DFT results

Compound & Case & Theory & Remark & Result \\
\hline
h-BN & complex formed by a beryllium atom occupying a boron lattice site and a nitrogen-on-boron antisite defect (Be$_{\mathrm{B}}$–N$_{\mathrm{B}}$), at the measured lattice, charge 0, spin 1/2, about Cs symmetry, nucleus: N with 3 B at 1.43 to 1.44 Å, 2.89 Å from the atom with the most spin & hybrid DFT (HSE06) & the sign means little, as η is near 1 & ¹⁴N quadrupole coupling constant e²qQ/h -0.20 MHz; quadrupolar asymmetry parameter η$_Q$ 0.95 \\
wurtzite AlN & complex formed by a beryllium atom occupying an aluminum lattice site and a magnesium atom occupying an aluminum lattice site (Be$_{\mathrm{Al}}$–Mg$_{\mathrm{Al}}$), charge -1, spin 1/2, about Cs symmetry, nucleus: N with 4 Al at 1.88 to 1.90 Å, 2.92 Å from the atom with the most spin, mean of 2 alike & r2SCAN on HSE06 geometries & the sign means little, as η is near 1 & ¹⁴N quadrupole coupling constant e²qQ/h 0.14 MHz \\